{"formula": "α-Al2O3", "sg": "R-3c", "case": "Si substituting for O (SiO)", "xc": "HSE06", "highest stable charge state [e]": 6, "minimum stable charge state [e]": -2}
{"formula": "α-AlF3", "sg": "R-3c", "case": "interstitial Ti", "xc": "r2SCAN with HSE06 band edges", "remark": "a lower state may be missing; the guest may have taken a host atom's site; the carriers may be the host's own; a charge may not be stable", "highest stable charge state [e]": 4}
{"formula": "4H-carborundum", "sg": "P63mc", "case": "substitutional Mn on the C site, Wyckoff 2a site, 4-fold coordinated by Si, mean neighbour distance 1.89 Å", "xc": "DD-RSH-CAM", "remark": "a further charge may be stable; this method missed its lab check", "highest stable charge state [e]": 3}
{"formula": "orthorhombic ordered Hf0.5Zr0.5O2", "sg": "Cmmm", "case": "interstitial B (B_i)", "xc": "DD-RSH-CAM", "remark": "a lower state may be missing; this method missed its lab check", "highest stable charge state [e]": 3}
{"formula": "zincblende CdS", "case": "B substituting for Cd (BCd)", "xc": "HSE06", "remark": "a further charge may be stable; this method missed its lab check", "highest stable charge state [e]": 1, "minimum stable charge state [e]": 0.00}
{"formula": "monoclinic As2Se3", "sg": "P21/c", "case": "interstitial Ta", "xc": "HSE06", "remark": "a lower state may be missing; a charge may not be stable; a further charge may be stable; this method missed its lab check", "highest stable charge state [e]": 4}
{"formula": "tetragonal BaTiO3", "sg": "P4mm", "case": "Cr substituting for Ti (CrTi)", "xc": "r2SCAN with HSE06 band edges", "remark": "the perfect host is probably unstable at 0 K; a further charge may be stable; this method missed its lab check", "highest stable charge state [e]": 2, "minimum stable charge state [e]": -1}
{"formula": "diamond-cubic Ge", "sg": "Fd-3m", "case": "interstitial Cr", "xc": "r2SCAN with HSE06 band edges", "remark": "a lower state may be missing; a further charge may be stable; this method missed its lab check", "highest stable charge state [e]": 1, "minimum stable charge state [e]": 0.00}
{"formula": "zincblende GaAs", "sg": "F-43m", "case": "P substituting for Ga (PGa)", "xc": "r2SCAN with HSE06 band edges", "highest stable charge state [e]": 2, "minimum stable charge state [e]": 0.00}
{"formula": "1T-HfS2", "sg": "P-3m1", "case": "Ta on Hf's site", "xc": "HSE06", "remark": "this method missed its lab check", "highest stable charge state [e]": 1, "minimum stable charge state [e]": -1}
{"formula": "YAG (Y3Al5O12)", "sg": "Ia-3d", "case": "Ti on Y's site", "xc": "DD-RSH-CAM", "remark": "this method missed its lab check", "highest stable charge state [e]": 1, "minimum stable charge state [e]": -1}
{"formula": "tetragonal PbTiO3", "sg": "P4mm", "case": "interstitial F", "xc": "r2SCAN with HSE06 band edges", "remark": "a lower state may be missing; a charge may not be stable; a further charge may be stable", "highest stable charge state [e]": 3}
{"formula": "monoclinic ordered Ga0.125Al0.875N", "sg": "Cm", "case": "Mo substituting for Al (MoAl), atomically ordered alloy, substitution at the 4b Wyckoff site, 4 neighbouring N atoms, average site–N distance 1.89 Å", "xc": "r2SCAN with HSE06 band edges", "highest stable charge state [e]": 3}
{"formula": "zincblende InAs", "sg": "F-43m", "case": "Ni substituting for In (NiIn)", "xc": "r2SCAN+rVV10 with HSE06 band edges", "remark": "a charge may not be stable; this method missed its lab check", "highest stable charge state [e]": 0.00, "minimum stable charge state [e]": -1}
{"formula": "rutile SnO2", "sg": "P42/mnm", "case": "Ag substituting for Sn (AgSn)", "xc": "HSE06", "highest stable charge state [e]": 1}
{"formula": "h-BN", "case": "Co substituting for B (CoB)", "xc": "r2SCAN+rVV10 with HSE06 band edges", "remark": "this method missed its lab check", "highest stable charge state [e]": 1, "minimum stable charge state [e]": -2}